{"formula": "CoMn2WO6", "sg": "P-1", "xc": "r²SCAN+U", "formation energy [eV per atom]": -1.95}
{"formula": "Cu3NiO5", "sg": "P1", "xc": "r²SCAN+U", "formation energy [eV per atom]": -0.82}
{"formula": "HgThMoSe6", "sg": "P1", "xc": "r²SCAN+rVV10", "formation energy [eV per atom]": -0.94}
{"formula": "CaAlO2", "sg": "P21/c", "xc": "DFT-r2SCAN", "formation energy [eV per atom]": -2.87}
{"formula": "Ge3SiTe5", "sg": "Pc", "xc": "r²SCAN+rVV10", "formation energy [eV per atom]": -0.04}
{"formula": "MnFe2B2", "sg": "Cmmm", "xc": "DFT-r2SCAN", "formation energy [eV per atom]": -0.26}
{"formula": "Ba2Fe2O5", "sg": "Cmcm", "xc": "DFT-r2SCAN", "formation energy [eV per atom]": -2.27}
{"formula": "PtAu2MoO6", "sg": "Cmc21", "xc": "DFT-r2SCAN", "formation energy [eV per atom]": -0.94}
{"formula": "SrAgAuGe", "sg": "Cmcm", "xc": "DFT-r2SCAN", "formation energy [eV per atom]": -0.50}
{"formula": "Ga5Ge2", "sg": "Pbca", "xc": "DFT-r2SCAN", "formation energy [eV per atom]": 0.02}
{"formula": "KCO3", "sg": "P21212", "xc": "DFT-r2SCAN", "formation energy [eV per atom]": -1.52}
{"formula": "Ti2GeO5", "sg": "Imma", "xc": "r²SCAN+U+rVV10", "formation energy [eV per atom]": -2.80}
{"formula": "MnRu3Si4", "sg": "Im-3m", "xc": "DFT-r2SCAN", "formation energy [eV per atom]": -0.50}
{"formula": "FeMoO4", "sg": "Pnc2", "xc": "r²SCAN+U", "formation energy [eV per atom]": -1.82, "lab value": "FeMoO4 (phase not stated): formation enthalpy -1075 kJ/mol (298 K)"}
{"formula": "Mg2GaSbN4", "sg": "Pmn21", "xc": "DFT-r2SCAN", "formation energy [eV per atom]": -0.56}
{"formula": "TiMnAuP", "sg": "P4/mmm", "xc": "r²SCAN+rVV10", "formation energy [eV per atom]": -0.49}